TaMo in Cmmm, +0.75% biaxial strain in the (100) plane | PBE | maximum distance from Mo to its first-shell neighbors: 2.846 Å | relative change in the (100) interplanar spacing: -0.631 %